We ran vdW-DF-C09 on Ba2PbTiO6 (space group Fm-3m) ((001) in-plane biaxial strain of +1%) (remark: doubtful) and found that its electron band mass is 0.35 mₑ.
We ran PBEsol+SOC on CoNi2Cd (space group P4/mmm) and found that its density of electronic states g(E) within roughly 0.2 eV on either side of the Fermi level is 0.979 states/eV per atom, its largest on-site spin moment is 1.769 μB and its magnitude of the largest atomic orbital magnetic moment is 0.083 μB.
When NpP (neptunium phosphide) (space group Pm-3m) is calculated with r²SCAN, the E_form is -1.08 eV/atom.
We ran LDA on C6H6Br2As2O (space group P-1) and found that its theoretical minimum direct band gap is 0.260 eV.
When Hf2ZnAl (space group Amm2) is calculated with SOGGA, the E_form is -0.30 eV/atom.
When Ba2Au4Zn3Ga (space group P-4m2) ((001) in-plane biaxial strain of +4.5%) is calculated with HSE06, the density of electronic states g(E) within roughly 0.2 eV on either side of the Fermi level is 0.267 states/eV per atom.
We ran LMBJ on carbon dioxide-III (external pressure of 4 GPa) and found that its electron band mass is 1.62 mₑ.
We ran LDA on ZrSe3 (zirconium triselenide) (space group Cmcm) (external pressure of 1 GPa) and found that its theoretical minimum direct band gap is 0.474 eV.